First-principles data

CdCuOS (P4/nmm), -1.5% biaxial strain in the (100) plane / DFT-HSE06 (remark: without LO-TO splitting) / maximum zone-center phonon frequency (no LO-TO splitting): 641 cm^-1
VSeCl (C2/m) / HSE06+D3(BJ) (remark: doubtful: the run may have ended in a false, metastable or unconverged electronic or spin state) / computed band gap Eg: 0.00 eV
PtMo2B2 (Immm), on the lattice of Mo2CoB2 / DFT-HSE06 / electronic DOS in a window of about ±0.2 eV centered on the Fermi energy: 0.300 states/eV per atom
Al4AsSb3 (P-4m2), +2% uniaxial strain along [100] / DFT-HSE06 / computed Eg^dir: 1.454 eV
RuB2 (Pmmn), -0.5% biaxial strain in the (010) plane / MGGAC / electronic DOS in a window of about ±0.2 eV centered on the Fermi energy: 0.171 states/eV per atom
P2Se (P2_1/m), -1.5% biaxial strain in the (001) plane / r2SCAN+D3(BJ) / volume: 20.6 Å3/atom
CaNb2O6 (C2/m), -0.5% biaxial strain in the (001) plane / vdW-DF / computed band gap Eg: 3.58 eV
BiAlCd2O6 (R3) / DFT-PBEsol / volume: 11.7 Å3/atom
In4NSbPAs (Cm) / DFT-r2SCAN (remark: without LO-TO splitting) / maximum zone-center phonon frequency (no LO-TO splitting): 494 cm^-1
YRhTe (F-43m), -0.8% biaxial strain in the (111) plane / PET-MAD-S 1.6 (machine-learned potential) / volume: 22.8 Å3/atom
Ga5In3P2As6 (R3m), +2.4% shear strain between [1-100] and [0001] / DFT-HSE06 / computed Eg^dir: 0.641 eV / energy difference ΔE with respect to the unstrained lattice: 1.517 meV atom⁻¹ / shearing stress (τ): 0.828 GPa
Ga2InN2As (P3m1), at 15 GPa / DFT-r2SCAN (remark: without LO-TO splitting) / maximum zone-center phonon frequency (no LO-TO splitting): 714 cm^-1
W3Ru2CN4 (P3m1), on the lattice of Ti2W3CN4 / PBEsol+DMFT / largest long-lived d-shell local moment in the paramagnetic state: 0.299 Bohr magnetons / max. instantaneous d moment: 1.698 Bohr magnetons / QP mass enhancement: 1.200
AgCu2Y3 (P4/mmm), on the lattice of Y3Au2Ag / DFT-PBEsol / ab-plane electron-phonon resistivity at 300 K: 26.02 μΩ cm / c-axis ρe-ph at 300 K: 30.95 μΩ cm / electron-phonon coupling constant λ: 0.435 / mean free path le of conduction electrons at 300 K: 5.294 nm
Al2AgLiTe2Se2 (C2) / DFT-HSE06 / computed band gap Eg: 2.27 eV
TaW5N6 (P3m1) / DFT-PBEsol / computed band gap Eg: 0.00 eV
hexagonal GaInO3, +0.75% shear strain between [0001] and [11-20] / HSE12 / computed Eg^dir: 4.037 eV; vs experimental value: unstrained GaInO3 (β-Ga2O3 type, C2/m): band gap 3.3 eV (approximate)
AgK2LiO2 (I4/mmm) / PET-OMat-S (machine-learned potential) / elastic tensor component C44: 7.58 GPa / ν (Hill average): 0.320 / vL (polycrystal): 4.032 km s⁻¹ / shear sound speed (polycrystalline): 2.077 km s⁻¹ / Debye temperature (elastic): 253.0 K
Ca2MgS3 (Immm) / DFT-PBEsol (remark: doubtful) / effective mass of electrons: 0.42 m_e
NbW3 (Pm-3n) / MS-B86bl / ΔEf: 0.17 eV per atom
Sn2SiC (P3m1) / optPBE-vdW / computed band gap Eg: 0.00 eV
NbTaC (P31m) / SevenNet-0 (machine-learned potential) / elastic tensor component C44: 65.33 GPa / ν (Hill average): 0.398 / vL (polycrystal): 5.651 km s⁻¹ / shear sound speed (polycrystalline): 2.330 km s⁻¹ / Debye temperature (elastic): 324.1 K
beta-Nb2C / DFT-r2SCAN / ab-plane electron-phonon resistivity at 300 K: 42.49 μΩ cm / c-axis ρe-ph at 300 K: 30.32 μΩ cm / electron-phonon coupling constant λ: 0.336 / mean free path le of conduction electrons at 300 K: 5.714 nm; vs experimental value: Nb2C (hcp, P63/mmc): resistivity 65 μΩ cm (298 K)
Cu4Mo (R-3m) / BEEF-vdW / volume: 13.3 Å3/atom